Q: What does r2SCAN give for a Ga atom (bonded to 5 O; 3.94 Å from the defect) at an O vacancy (charge 0; the missing O was bonded to 3 In and 1 Zn; nearest metals Zn at 1.8 Å, In at 1.9 Å, In at 2.1 Å, In at 2.2 Å and In at 3.6 Å) in amorphous 2:1:1 indium-gallium-zinc oxide (remark: not checked against measurements; a learned potential made the glass; includes a lasting rearrangement of the glass; with the core hole its sign may differ)?
A: The initial-state ΔBE(Ga 1s) vs. the Ga mean in the defect-free film is 0.07 eV and the initial-state contribution to the Ga 1s binding energy shift, referenced to the same atom with no defect present is -0.15 eV.